Computed values

Q: What does WC give for AgIn (C2/m)?
A: The density of electronic states g(E) within roughly 0.2 eV on either side of the Fermi level is 0.327 states/eV per atom.

Q: What does PET-MAD-S 1.6 (machine-learned potential) give for BiIn₂P (P4mm) (remark: doubtful: it relaxed to a cell whose proportions differ from the given one's by over 8%)?
A: The average volume per atom is 27.6 Å3/atom.

Task: estimate the PET-OMat-S+D3(BJ) (machine-learned potential) result for Sr2H3I (P-3m1).
Answer: average volume per atom 19.1 Å3/atom

Task: estimate the DFT-PBEsol result for the (11-20) surface of Co2NiSi6 (P-3m1) (7.5 Å film).
Answer: density of electronic states g(E) within roughly 0.2 eV on either side of the Fermi level 0.521 states/eV per atom

Q: What does PBE+D3(BJ) give for a (010)-oriented surface of CdP₂ (Pna2₁) (film 11.0 angstroms in thickness)?
A: The conduction band minimum below the vacuum level is 3.93 eV.

Q: What does DFT-PBEsol give for AlGa3Sb4 (P-43m)?
A: The bulk modulus B0 is 53 GPa.

Task: estimate the SevenNet-l3i5 (machine-learned potential) result for a neutral Ge-site vacancy (site 4 of 5) in Ge₇Si (Cmm2) (Ge-rich limit, 32-atom supercell).
Answer: defect formation enthalpy ΔHf 1.57 eV

Task: estimate the DFT-r2SCAN result for the (010) surface of SiSn (Cm) (4.2 Å film, hydrogen-capped).
Answer: conduction band minimum below the vacuum level 3.05 eV

Task: estimate the DFT-PBE result for a (112̄0)-oriented surface of Al₂NP (P3m1) (film 12.2 angstroms in thickness).
Answer: ionization potential (IP) 4.95 eV

Task: estimate the DFT (LDA) result for a (110)-oriented surface of Al₂NiCo (P4/mmm) (film 6.1 angstroms in thickness) (remark: doubtful: it includes the strain energy of another functional's geometry).
Answer: surface energy σ 2.20 J/m2

Q: What does DFT-PBEsol give for a substitutional Ta impurity at the Hf site in NbHfN₂ (P3m1) (site fraction 1/9)?
A: The density of electronic states g(E) within roughly 0.4 eV on either side of the Fermi level is 0.330 states/eV per atom.

Q: What does DFT-PBEsol give for HgTe (F-43m)?
A: The lattice constant a is 6.518 Å, the crystallographic density Dx is 7.873 g/cm^3, the mean nearest-neighbor separation is 2.822 Å and the average distance from Te to its 4 nearest neighbors is 2.822 Å.
Measurements on it find a = 6.43 Å (zincblende, 298 K) and a density of 8.12 g/cm³ (zincblende, calculated from unit cell).

Q: What does WC give for a (110)-oriented surface of TaLaN₂O (Fmmm) (film 11.2 angstroms in thickness) (remark: doubtful: it includes the strain energy of another functional's geometry)?
A: The surface energy σ is 1.41 J/m2.

Q: What does WC give for a (010)-oriented surface of CuNaO₂ (C2/m) (film 4.2 angstroms in thickness) (remark: doubtful: the gap is so narrow that the bands may be crossed or inverted)?
A: The computed band gap Eg is 0.03 eV.

Q: What does DFT-PBEsol give for a neutral Ti vacancy (8-fold site) in Ti5Si3 (P63/mcm) (32-atom cell)?
A: The density of electronic states g(E) within roughly 0.4 eV on either side of the Fermi level is 0.726 states/eV per atom.

Task: estimate the DFT-PBEsol result for a neutral Si-site vacancy (site 3 of 7) in GeSi₇ (R3m) (32-atom supercell).
Answer: mean outward NN displacement Δr around the defect -0.171 Å and greatest distance moved by any host atom 0.304 Å

Q: What does DFT-PBE give for WCrGe2Si2 (Amm2)?
A: The lattice constant a is 4.570 Å, the b-axis length is 4.573 Å, the lattice parameter c is 7.959 Å, the crystallographic density Dx is 8.730 g/cm^3, the mean nearest-neighbor separation is 2.590 Å and the minimum atomic pair distance r_min is 2.563 Å.

Task: estimate the WC result for ZnAl (R-3m) (remark: doubtful: it includes the strain energy of another functional's geometry).
Answer: ΔHf 0.02 eV atom⁻¹

Task: estimate the DFT-PBE result for a substitutional P impurity at the Sb site (site 2 of 5) in AlB₄Sb₅ (Cm) (site fraction 1/15).
Answer: density of electronic states g(E) within roughly 0.4 eV on either side of the Fermi level 0.135 states/eV per atom

Task: estimate the MACE-MPA-0 (machine-learned potential) result for Ga2AsBi (R3m).
Answer: ΔHf -0.11 eV atom⁻¹

Q: What does rev-vdW-DF2 give for an isolated sheet of MoWTe₄ (Cm) (1 layer thick) (remark: doubtful: it includes the strain energy of another functional's geometry)?
A: The ΔHf is 0.03 eV atom⁻¹.

Q: What does DFT-PBEsol give for a substitutional S impurity at the As site (site 2 of 2) in In₆P₃As₂Sb (P3m1) (site fraction 1/6)?
A: The lattice constant a is 4.292 Å, the lattice parameter c is 20.82 Å, the mean distance between the dopant and its 4 nearest neighbours is 2.650 Å and the volumetric strain based on volume per atom is 0.263 %.

Task: estimate the PBE+D3 result for a substitutional In impurity at the Sn site (next to 1 Si and 3 Sn) in Sn₂GeSi (P3m1) (6.25% In-doped).
Answer: computed electronic gap between occupied and empty levels 0.000 eV

Task: estimate the DFT (LDA) result for alpha-SnO (P4/nmm) (remark: doubtful: it includes the strain energy of another functional's geometry).
Answer: ΔHf -1.61 eV atom⁻¹
In experiments on it, the formation enthalpy is -68.4 kcal/mol (single crystal, 298 K).

Task: estimate the DFT-PBEsol result for a (112̄0)-oriented surface of GaZnPtBa (R3m) (film 8.8 angstroms in thickness).
Answer: E_vac − EF 3.13 eV

Task: estimate the rSCAN result for Ag₂K₄AsP (Amm2) (remark: doubtful: it includes the strain energy of another functional's geometry).
Answer: mixing energy relative to K₂AgAs and K₂AgP in the Cmcm structure 0.801 meV per atom

Q: What does DFT-r2SCAN give for AlKF₄ (P4/mbm)?
A: The computed maximum gap around the Fermi energy is 8.043 eV and the computed electronic gap between occupied and empty levels is 8.043 eV.

Task: estimate the PBE+D3(BJ) result for a sheet of ZnCl2 (R-3m) (2 layers).
Answer: conduction band minimum below the vacuum level 3.41 eV

Task: estimate the DFT-PBEsol result for a (112̄0)-oriented surface of LuRbOS (R3m) (film 7.4 angstroms in thickness).
Answer: ionization potential (IP) 3.96 eV

Q: What does DFT-PBE give for Ti₄NbZr₂HfSi₈ (Pmm2)?
A: The average volume per atom is 16.0 Å3/atom.

Task: estimate the DFT-r2SCAN result for the (100) surface of YRu2Si2 (I4/mmm) (6.2 Å film) (remark: doubtful: it includes the strain energy of another functional's geometry).
Answer: surface energy σ 2.38 J/m2

Q: What does DFT-r2SCAN give for a (001)-oriented surface of face-centered cubic Al (film 4.0 angstroms in thickness) (remark: doubtful: the result may have an error that comes from the set-up or the analysis)?
A: The E_vac − EF is 4.37 eV.
Experimentally, the (001) surface of Al (Fm-3m) has a work function of 4.41 eV (fcc, (001) face).